Calculated properties

compound, symmetry, system, functional, remark, highest zone-center phonon [cm-1]
FeNbTi2V2, C2/m, "(100) biaxial strain, ε = -1.5%", HSE06 hybrid DFT, without LO-TO splitting, 401